DFT results

Task: estimate the r²SCAN result for proustite silver thioarsenite (-2.4% (0001) biaxial strain).
Answer: strain normal to the (0001) plane 4.487 %

Task: estimate the GGA-PBE result for α-quartz silica (space group P3_221) (-1.2% (0001) biaxial strain).
Answer: strain normal to the (0001) plane 0.206 %

Q: What does PBE+D3(BJ) give for CdI2-type magnesium bromide (+0.5% (0001) biaxial strain)?
A: The strain normal to the (0001) plane is -0.279 %.

Q: What does GGA-PBEsol give for hexagonal HfN (hafnium nitride) (space group P6_3/mmc) (-0.5% (0001) biaxial strain)?
A: The strain normal to the (0001) plane is 0.248 %.